Relaxed structures from a DFT study of these cases:
- a 2-atom Mn cluster on Ag(111)
- a single Mn adatom on Ag(111)
- a 3-atom Mn cluster on Ag(111)
- a 4-atom Mn cluster on Ag(111)
- a 5-atom Mn cluster on Ag(111)
- a 6-atom Mn cluster on Ag(111)

They can include metastable forms and reference structures, such as a clean host or a free molecule. Learned potentials proposed many of the starting structures, and made any amorphous part.

A slab (Ag64Mn6, net moment 0.1 μB), relaxed in RPBE with the first 32 atoms held:
70
Lattice="11.9102 0 0 5.9551 10.3145 0 0 0 26.4407" pbc="T T F"
Ag 1.488 0.859 2.066
Ag 4.466 0.859 2.066
Ag 7.444 0.859 2.066
Ag 10.421 0.859 2.066
Ag 2.978 3.438 2.066
Ag 5.955 3.438 2.066
Ag 8.933 3.438 2.066
Ag 11.911 3.438 2.066
Ag 4.466 6.017 2.066
Ag 7.444 6.017 2.066
Ag 10.421 6.017 2.066
Ag 13.399 6.017 2.066
Ag 5.955 8.595 2.066
Ag 8.933 8.595 2.066
Ag 11.911 8.595 2.066
Ag 14.887 8.595 2.066
Ag 2.978 1.719 4.497
Ag 5.955 1.719 4.497
Ag 8.933 1.719 4.497
Ag 11.911 1.719 4.497
Ag 4.466 4.298 4.497
Ag 7.444 4.298 4.497
Ag 10.421 4.298 4.497
Ag 13.399 4.298 4.497
Ag 5.955 6.877 4.497
Ag 8.933 6.877 4.497
Ag 11.911 6.877 4.497
Ag 14.887 6.877 4.497
Ag 7.444 9.455 4.497
Ag 10.421 9.455 4.497
Ag 13.399 9.455 4.497
Ag 16.377 9.455 4.497
Ag 14.873 5.174 6.837
Ag 0.013 0.012 6.919
Ag 2.968 0.007 6.927
Ag 5.95 0.006 6.908
Ag 8.936 0.008 6.901
Ag 4.481 2.579 6.877
Ag 7.431 2.578 6.918
Ag 10.426 2.557 6.921
Ag 13.388 2.564 6.886
Ag 5.972 5.144 6.871
Ag 8.934 5.15 6.898
Ag 11.907 5.146 6.891
Ag 7.447 7.733 6.893
Ag 10.41 7.734 6.913
Ag 13.39 7.741 6.875
Ag 16.384 7.77 6.868
Ag 2.979 3.484 9.18
Ag 4.474 6.045 9.165
Ag 7.446 0.858 9.342
Ag 8.936 3.412 9.311
Ag 7.48 5.995 9.342
Ag 10.412 5.992 9.331
Ag 13.32 6.059 9.311
Ag 6.048 8.62 9.322
Ag 11.879 8.605 9.326
Ag 14.796 8.596 9.312
Ag 10.425 0.805 9.426
Ag 4.475 0.852 9.362
Ag 5.96 3.428 9.432
Ag 11.887 3.417 9.372
Ag 8.944 8.598 9.362
Ag 1.504 0.885 9.476
Mn 3.185 2.109 11.522
Mn 13.528 4.343 11.484
Mn 4.338 4.51 11.53
Mn 14.95 6.735 11.522
Mn 5.819 6.781 11.468
Mn 16.342 9.075 11.492

A slab (Ag64Mn6, net moment 0.2 μB), relaxed in PBEsol with the first 32 atoms held:
70
Lattice="11.467 0 0 5.7335 9.9307 0 0 0 25.4569" pbc="T T F"
Ag 1.433 0.827 1.989
Ag 4.3 0.827 1.989
Ag 7.167 0.827 1.989
Ag 10.034 0.827 1.989
Ag 2.867 3.31 1.989
Ag 5.734 3.31 1.989
Ag 8.601 3.31 1.989
Ag 11.467 3.31 1.989
Ag 4.3 5.793 1.989
Ag 7.167 5.793 1.989
Ag 10.034 5.793 1.989
Ag 12.901 5.793 1.989
Ag 5.734 8.275 1.989
Ag 8.601 8.275 1.989
Ag 11.467 8.275 1.989
Ag 14.333 8.275 1.989
Ag 2.867 1.655 4.33
Ag 5.734 1.655 4.33
Ag 8.601 1.655 4.33
Ag 11.467 1.655 4.33
Ag 4.3 4.138 4.33
Ag 7.167 4.138 4.33
Ag 10.034 4.138 4.33
Ag 12.901 4.138 4.33
Ag 5.734 6.621 4.33
Ag 8.601 6.621 4.33
Ag 11.467 6.621 4.33
Ag 14.333 6.621 4.33
Ag 7.167 9.103 4.33
Ag 10.034 9.103 4.33
Ag 12.9 9.103 4.33
Ag 15.767 9.103 4.33
Ag 4.319 2.478 6.62
Ag 12.887 2.472 6.634
Ag 5.751 4.943 6.622
Ag 8.602 4.955 6.649
Ag 11.458 4.953 6.641
Ag 14.319 4.99 6.581
Ag 7.169 7.439 6.643
Ag 12.89 7.452 6.625
Ag 15.779 7.492 6.61
Ag 11.473 9.926 6.647
Ag 0.015 0.022 6.669
Ag 2.853 0.003 6.675
Ag 8.605 0.014 6.65
Ag 7.157 2.48 6.673
Ag 10.033 2.467 6.667
Ag 10.024 7.447 6.662
Ag 2.877 3.362 8.813
Ag 4.316 5.842 8.803
Ag 14.251 8.281 8.948
Ag 4.327 0.795 8.968
Ag 7.171 0.823 9.007
Ag 8.597 3.285 8.977
Ag 11.438 3.295 9.02
Ag 7.193 5.763 8.995
Ag 10.015 5.771 8.988
Ag 12.82 5.817 8.964
Ag 5.829 8.32 8.967
Ag 8.609 8.272 9.014
Ag 11.441 8.272 8.988
Ag 10.043 0.788 9.064
Ag 1.473 0.883 9.14
Ag 5.731 3.285 9.103
Mn 13.093 4.116 11.044
Mn 5.61 6.555 11.04
Mn 3.349 2.113 11.064
Mn 4.214 4.445 11.072
Mn 14.383 6.473 11.063
Mn 15.725 8.705 11.063

A slab (Ag64Mn6, net moment 0.1 μB), relaxed in RPBE with the first 32 atoms held:
70
Lattice="11.9102 0 0 5.9551 10.3145 0 0 0 26.4407" pbc="T T F"
Ag 1.488 0.859 2.066
Ag 4.466 0.859 2.066
Ag 7.444 0.859 2.066
Ag 10.421 0.859 2.066
Ag 2.978 3.438 2.066
Ag 5.955 3.438 2.066
Ag 8.933 3.438 2.066
Ag 11.911 3.438 2.066
Ag 4.466 6.017 2.066
Ag 7.444 6.017 2.066
Ag 10.421 6.017 2.066
Ag 13.399 6.017 2.066
Ag 5.955 8.595 2.066
Ag 8.933 8.595 2.066
Ag 11.911 8.595 2.066
Ag 14.887 8.595 2.066
Ag 2.978 1.719 4.497
Ag 5.955 1.719 4.497
Ag 8.933 1.719 4.497
Ag 11.911 1.719 4.497
Ag 4.466 4.298 4.497
Ag 7.444 4.298 4.497
Ag 10.421 4.298 4.497
Ag 13.399 4.298 4.497
Ag 5.955 6.877 4.497
Ag 8.933 6.877 4.497
Ag 11.911 6.877 4.497
Ag 14.887 6.877 4.497
Ag 7.444 9.455 4.497
Ag 10.421 9.455 4.497
Ag 13.399 9.455 4.497
Ag 16.377 9.455 4.497
Ag 11.894 5.149 6.848
Ag 13.419 7.778 6.839
Ag 0.019 0.006 6.915
Ag 8.962 0.007 6.93
Ag 4.445 2.58 6.907
Ag 7.424 2.582 6.913
Ag 10.406 2.575 6.886
Ag 13.389 2.577 6.905
Ag 5.947 5.133 6.906
Ag 2.988 5.155 6.863
Ag 8.928 5.156 6.915
Ag 4.475 7.745 6.886
Ag 7.446 7.718 6.916
Ag 10.438 7.729 6.913
Ag 8.937 10.306 6.878
Ag 11.922 10.309 6.885
Ag 13.365 6.119 9.129
Ag 4.521 0.776 9.27
Ag 7.473 0.839 9.318
Ag 8.889 3.425 9.34
Ag 2.866 3.534 9.346
Ag 11.793 3.469 9.295
Ag 4.513 6.093 9.292
Ag 5.98 8.612 9.333
Ag 8.95 8.552 9.316
Ag 1.585 0.802 9.361
Ag 10.487 0.871 9.386
Ag 5.91 3.369 9.426
Ag 7.415 5.972 9.358
Ag 10.396 6.012 9.386
Ag 11.932 8.583 9.375
Ag 14.916 8.609 9.4
Mn 12.379 5.148 11.442
Mn 3.652 1.991 11.529
Mn 12.944 2.39 11.497
Mn 4.49 4.509 11.497
Mn 14.712 6.556 11.487
Mn 2.378 4.113 12.813

A slab (Ag64Mn6, net moment 0.3 μB), relaxed in PBEsol with the first 32 atoms held:
70
Lattice="11.467 0 0 5.7335 9.9307 0 0 0 25.4569" pbc="T T F"
Ag 1.433 0.827 1.989
Ag 4.3 0.827 1.989
Ag 7.167 0.827 1.989
Ag 10.034 0.827 1.989
Ag 2.867 3.31 1.989
Ag 5.734 3.31 1.989
Ag 8.601 3.31 1.989
Ag 11.467 3.31 1.989
Ag 4.3 5.793 1.989
Ag 7.167 5.793 1.989
Ag 10.034 5.793 1.989
Ag 12.901 5.793 1.989
Ag 5.734 8.275 1.989
Ag 8.601 8.275 1.989
Ag 11.467 8.275 1.989
Ag 14.333 8.275 1.989
Ag 2.867 1.655 4.33
Ag 5.734 1.655 4.33
Ag 8.601 1.655 4.33
Ag 11.467 1.655 4.33
Ag 4.3 4.138 4.33
Ag 7.167 4.138 4.33
Ag 10.034 4.138 4.33
Ag 12.901 4.138 4.33
Ag 5.734 6.621 4.33
Ag 8.601 6.621 4.33
Ag 11.467 6.621 4.33
Ag 14.333 6.621 4.33
Ag 7.167 9.103 4.33
Ag 10.034 9.103 4.33
Ag 12.9 9.103 4.33
Ag 15.767 9.103 4.33
Ag 4.283 2.483 6.647
Ag 10.01 2.469 6.628
Ag 12.884 2.472 6.637
Ag 2.88 4.965 6.607
Ag 11.45 4.963 6.591
Ag 4.308 7.455 6.644
Ag 12.919 7.493 6.592
Ag 8.604 9.921 6.63
Ag 11.479 9.929 6.634
Ag 0.011 0 6.666
Ag 8.625 0 6.678
Ag 7.151 2.482 6.657
Ag 5.733 4.949 6.655
Ag 8.6 4.96 6.663
Ag 7.17 7.436 6.665
Ag 10.047 7.444 6.663
Ag 12.874 5.885 8.782
Ag 4.357 0.768 8.93
Ag 11.354 3.342 8.908
Ag 1.509 0.766 9.005
Ag 7.2 0.81 8.974
Ag 10.09 0.837 9.038
Ag 5.704 3.257 9.037
Ag 8.562 3.299 8.997
Ag 2.756 3.367 8.951
Ag 4.347 5.843 8.961
Ag 7.156 5.764 9
Ag 10.013 5.798 9.026
Ag 8.621 8.247 8.983
Ag 5.757 8.283 8.997
Ag 11.49 8.271 9.014
Ag 14.365 8.279 9.057
Mn 4.217 4.22 11.049
Mn 11.937 4.936 10.999
Mn 3.321 1.817 11.083
Mn 12.355 2.269 11.064
Mn 14.152 6.221 11.075
Mn 13.661 3.868 12.281
